DFT results

According to r²SCAN, a (10-2)-oriented surface of AgNiPd3Se4 (silver nickel palladium selenide) (P21, #4) (nonmagnetic calculation) has a surface energy of 0.6 J/m2.
At the r²SCAN+rVV10 level, the CdZnSnBiSbTe (0001) surface (P3m1, #156) shows a surface energy of 0.4 J/m2.
According to r²SCAN, a (10-11)-oriented surface of Ca5Cr3O13 (calcium chromium oxide) (P63/m, #176) has a surface energy of 0.6 J/m2.
At the r²SCAN+rVV10 level, the Cu3In2Ga3P2S6 (001) surface (P-4m2, #115) shows a surface energy of 0.5 J/m2.
According to r²SCAN, the AgPbSnSbTe4 (012) surface (Pmmm, #47) has a surface energy of 0.2 J/m2.
At the r²SCAN level, a (2-1-13)-oriented surface of Cr-Sn compound CrSn (R3, #146) shows a surface energy of 0.8 J/m2.
According to r²SCAN, the beryllium silicon nitride (10-11) surface (R-3m, #166) has a surface energy of 0.9 J/m2.
According to r²SCAN, the (101) surface of Cr2CoP3 (Pnma) has a surface energy of 1.7 J/m2.
According to r²SCAN, a (102)-oriented surface of PtSe (platinum selenide) (P42/mmc, #131) (remark: may be polar) has a surface energy of 0.8 J/m2.
At the r²SCAN level, the Ba2LaRuNb4O15 (100) surface (P4/mbm, #127) shows a surface energy of 1.1 J/m2.
According to r²SCAN+U, a (11-1)-oriented surface of Mn3TiTc2O9 (manganese titanium technetium oxide) (Cc, #9) (remark: may be polar) has a surface energy of 1.5 J/m2.
At the r²SCAN level, the Nb13B2N5 (10-11) surface (P3, #143) shows a surface energy of 2.9 J/m2.
At the r²SCAN level, the Ag2(NO3)F (11-22) surface (P-6m2, #187) (remark: perhaps lowered by a distortion) shows a surface energy of 0.1 J/m2.
According to r²SCAN+rVV10, the metaboric acid (100) surface (P212121, #19) has a surface energy of 0.4 J/m2.
According to r²SCAN, the (12-3) surface of V8MoGe (P2/m) has a surface energy of 2.5 J/m2.
According to r²SCAN, a (103)-oriented surface of Ti-Nb-Fe-Sn compound TiNbFe4Sn2 (P4/mmm, #123) has a surface energy of 1.7 J/m2.
At the r²SCAN level, the (100) surface of Y4BiO4I (Cmmm) (remark: may be polar) shows a surface energy of 1.4 J/m2.
According to r²SCAN, the triiron aluminide (111) surface (Pm-3n, #223) has a surface energy of 2.1 J/m2.
According to r²SCAN, the (001) surface of K2MgMn2P2F2 (I4/mmm) (remark: may be polar) has a surface energy of 0.7 J/m2.
At the r²SCAN level, a (100)-oriented surface of Ta2WSi (tantalum tungsten silicide) (P42/nbc, #133) shows a surface energy of 3.0 J/m2.
At the r²SCAN level, a (102)-oriented surface of SnGe (tin germanide) (Pmma, #51) shows a surface energy of 0.7 J/m2.
At the r²SCAN+rVV10 level, a (110)-oriented surface of HgBeTe2 (mercury beryllium telluride) (I-42d, #122) shows a surface energy of 0.4 J/m2.
At the r²SCAN level, a (210)-oriented surface of Ho-Ru-In-Ga compound Ho3Ru3InGa8 (Pm-3m, #221) shows a surface energy of 1.6 J/m2.
According to r²SCAN, a (0001)-oriented surface of Zr-Nb-Mn compound Zr2Nb4Mn7 (R-3m, #166) has a surface energy of 2.3 J/m2.
According to r²SCAN+rVV10, the cobalt ditelluride (210) surface (Pa-3, #205) has a surface energy of 0.8 J/m2.
At the r²SCAN level, the V12Cu3Ga4AlN4 (3-1-21) surface (R3, #146) shows a surface energy of 2.6 J/m2.
According to r²SCAN+rVV10, the (010) surface of Fr2PtSb2 (Cmcm) has a surface energy of 0.2 J/m2.
At the PBEsol level, a (113)-oriented surface of YCoC (yttrium cobalt carbide) (P42/mmc, #131) shows a surface energy of 2.0 J/m2.
According to r²SCAN, the (11-20) surface of In3SnGeSbAs2 (R3m) has a surface energy of 0.6 J/m2.
At the r²SCAN level, a (001)-oriented surface of Mn3Co4Ge (manganese cobalt germanide) (P4/mmm, #123) shows a surface energy of 2.0 J/m2.
At the r²SCAN level, the D03 Fe3Ga (110) surface shows a surface energy of 1.9 J/m2.
According to r²SCAN+rVV10, the SnGeSeS (100) surface (P21/m, #11) has a surface energy of 0.2 J/m2.